Formula & Space group & Method & ε_s \\
\hline
beryllium telluride (BeTe) & F-43m & r2SCAN meta-GGA & 8 \\